| compound | space group | system | functional | remark | electron effective mass m* [m₀] |
|---|---|---|---|---|---|
| Cd2TeSO8 | P-4m2 | - | r²SCAN | - | 0.51 |
| K2SI3Br3 | Fmm2, no. 42 | +2.4% biaxial strain parallel to (001) | HSE06 | - | 0.32 |
| CsOsF6 | R-3m | - | AM05 | doubtful | 5.44 |
| GaVO4 | I41/a, no. 88 | - | PBEsol | - | 1.77 |
| Na2MnF6 | P-31m, no. 162 | - | HSE06 | doubtful | 3.34 |
| MgCN2 | R-3m, no. 166 | uniaxially strained by -1% along [0001] | vdW-DF-cx | - | 0.95 |
| OsO4 | I-42m, no. 121 | pressurized to 1 GPa | r2SCAN+D3(BJ) | - | 1.79 |
| C4H5N3Se | P-1, no. 2 | - | r2SCAN+D3(BJ) | doubtful | 1.94 |
| Ti2RuNiBi2 | I-42d, no. 122 | -0.8% biaxial strain parallel to (001) | r²SCAN | - | 0.92 |
| Al4B2N4AsP | Cm, no. 8 | - | HSE06 | - | 0.31 |
| AsOF | P21, no. 4 | +0.5% biaxial strain parallel to (010) | AK13 | - | 1.49 |
| CsHgSbCl6 | P312, no. 149 | - | TASK | - | 2.55 |
| ordered PbZn2S0.5Se2.5 | P3m1, no. 156 | - | SOGGA11 | - | 0.97 |
| CsKMg2BiSb | Aem2, no. 39 | - | optPBE-vdW | - | 0.11 |
| Pb3In2O6 | I4/mmm, no. 139 | - | AM05 | - | 0.46 |
| Pb2GeBr6 | R-3m, no. 166 | - | LDA | - | 0.47 |
| Rb3FeO4 | I4/mmm | - | r²SCAN | doubtful | 2.55 |
| CuAlF4 | P-43m, no. 215 | - | LDA | - | 0.51 |
| MgGaSiN3 | Cc, no. 9 | - | r²SCAN | - | 0.31 |
| RuAsSe | P21/c, no. 14 | constrained to the FeAsSe lattice | r²SCAN | - | 1.54 |
| TlH2N | P21/m, no. 11 | +1.5% biaxial strain parallel to (001) | rev-vdW-DF2 | doubtful: a label or description may not fit the structure that was computed | 0.35 |
| YbCl2 | P-3m1 | - | rev-vdW-DF2 | - | 0.39 |
| Ba2SrCl6 | P-62m, no. 189 | constrained to the Ba2SrBr6 lattice | PBEsol | - | 0.56 |
| PdSeBr | C2/m, no. 12 | constrained to the PdSBr lattice | rev-vdW-DF2 | - | 0.37 |
| SrCaRuH6 | F-43m, no. 216 | - | HSE06 | - | 0.70 |
| ordered Mo0.5W0.5Te2 | P-6m2, no. 187 | - | LDA | - | 0.49 |
| Sr2CoZnO2Se2 | P3m1, no. 156 | - | r²SCAN | - | 2.04 |
| BaLiSeF | P4/nmm | - | PBEsol | - | 0.61 |
| KSnAs | P63mc, no. 186 | biaxially strained by +2% in the (10-10) plane, cell otherwise fixed | LDA | - | 0.11 |
| Cs2KYBr6 | Fm-3m | - | HSE06 | - | 0.37 |
| Ba2InGaO5 | Cm, no. 8 | - | SG4 | - | 0.32 |
| YbVO4 | I41/amd, no. 141 | - | mBJ | - | 1.64 |